First-principles data

r²SCAN (our DFT code, on a learned potential's structure, cutoff ev: 500, lead ang: 30, mesh ang: 28, transmission mesh ang: 130) predicts that the second configuration of the Σ9(221) grain boundary in molybdenum has a resistance-area product of 0.943 fΩ m².

LDA (SIESTA, on a learned potential's structure, single-ζ) gives a Σ11(332) grain boundary in W with B in hole 2 and O in hole 3 and P for its roomy atom a resistance-area product of 1.508 fΩ m².

LDA (SIESTA, on a learned potential's structure, basis: double-ζ polarised, grid ry: 400, mesh ang: 28, reach ang: 12, transmission mesh ang: 130) gives the Ru (10-13) GB with C_i (site 1) + V_Ru (tight site) a resistance-area product of 0.594 fΩ m².

r²SCAN (our DFT code, on a learned potential's structure, transmission mesh ang: 130) gives a Σ5 twist (100) grain boundary in Cu with O in hole 2 and S for its tight atom a resistance-area product of 1.087 fΩ m².

r²SCAN (CP2K, on a learned potential's structure, mesh ang: 28, transmission mesh ang: 130) gives Rh Σ3(111) with substitutional P at one expanded and one compressed GB site in a cell of 2 times the boundary area a resistance-area product of 1.228 fΩ m².

r²SCAN (our DFT code, on a learned potential's structure) predicts that a Σ = 5 (100) twist boundary in copper with sulfur replacing the most compressed host atom has a resistance-area product of 0.632 fΩ m².

r²SCAN (our DFT code, on a learned potential's structure) gives a (10-12) GB in Ru with O substituting for Ru at the site of large Voronoi volume a resistance-area product of 0.639 fΩ m².

LDA (SIESTA, on a learned potential's structure, basis: double-ζ polarised, mesh ang: 28, transmission mesh ang: 130) predicts that the C-doped Cu Σ3(110) twist GB (interstitial site 2) has a resistance-area product of 0.498 fΩ m².

r²SCAN (CP2K, on a learned potential's structure, mesh ang: 28, transmission mesh ang: 130) gives the Mo Σ7(123) GB with interstitial O at site 1 a resistance-area product of 1.104 fΩ m².

r²SCAN (our DFT code, on a learned potential's structure, lead ang: 30, mesh ang: 30, transmission mesh ang: 130) predicts that the W Σ3(111) GB with interstitial P at site 1 has a resistance-area product of 1.645 fΩ m².

LDA (SIESTA, on a learned potential's structure, basis: double-ζ polarised, reach ang: 10, transmission mesh ang: 130) gives the Σ5(310) boundary in a bicrystal of copper a resistance-area product of 0.149 fΩ m².

r²SCAN (our DFT code, on a learned potential's structure, mesh ang: 28, transmission mesh ang: 130) gives a Σ11(113) grain boundary in Rh with B in hole 1 and H in hole 2 a resistance-area product of 0.416 fΩ m².

r²SCAN (CP2K, on a learned potential's structure, mesh ang: 28, transmission mesh ang: 130) gives the second variant of the Σ17(410) grain boundary in copper with oxygen occupying interstice 1 a resistance-area product of 0.633 fΩ m².

LDA (CP2K, on a learned potential's structure, grid ry: 600, mesh ang: 28, transmission mesh ang: 130) predicts that the Ir Σ19(331) GB with F substituting for Ir at the open site has a resistance-area product of 1.043 fΩ m².

r²SCAN (CP2K, on a learned potential's structure, transmission mesh ang: 130) gives the Ru (10-11) grain boundary a resistance-area product of 0.268 fΩ m².

r²SCAN (CP2K, on a learned potential's structure, f shell: True, mesh ang: 28, transmission mesh ang: 130) predicts that the F-segregated Σ5(310) boundary in W (interstitial position 1) has a resistance-area product of 1.439 fΩ m².